Computed values

formula & space group & functional & formation energy [eV atom⁻¹] \\
\hline
RbHfTiN3 (rubidium hafnium titanium nitride) & Cmcm, no. 63 & r2SCAN meta-GGA & -1.44 \\